Q: What does PBE give for Hg4Zn2Se2STe3 (space group Pm) (remark: doubtful: it includes the strain energy of another functional's geometry)?
A: The mixing enthalpy with respect to Pm Hg<sub>4</sub>Zn<sub>2</sub>Se<sub>3</sub>Te<sub>3</sub> and Pm Hg<sub>4</sub>Zn<sub>2</sub>S<sub>3</sub>Te<sub>3</sub> is -0.762 meV per atom.